Computed values

According to GGA-PBEsol, Rh incorporated on the Sn sublattice (6-fold site) in Sn3Pt2 (No. 194) (5.56% Rh) has an electronic density of states near the Fermi level (within about 0.4 eV) of 0.393 states/eV per atom.
According to GGA-PBEsol, NbHf2TiO8 (No. 25) has an electronic density of states near the Fermi level (within about 0.4 eV) of 0.147 states/eV per atom.
According to GGA-PBEsol, Mn incorporated on the Rh sublattice in Al4IrRh (No. 123) (1 in 4) has an electronic density of states near the Fermi level (within about 0.4 eV) of 0.375 states/eV per atom, a spin polarization P close to the Fermi level of -3.07 %, a net magnetic moment of the simulation cell (spin only) of 0.647 Bohr magnetons and a maximum spin magnetic moment on a single atom of 0.692 Bohr magnetons.
At the r²SCAN level, Mg2ZnIn8 (P4/mmm) shows an electronic density of states near the Fermi level (within about 0.4 eV) of 0.412 states/eV per atom.